Q: What does PBEsol give for Ga2Al3N5 [C2/m] (remark: doubtful)?
A: The electron band mass is 0.35 mₑ.

Task: estimate the r2SCAN+SOC result for MgLu₂B₆ [P6/mmm] (P6/mmm atomic arrangement with 33% mixed pairs).
Answer: density of states within about 0.4 eV of the Fermi energy 0.192 states/eV per atom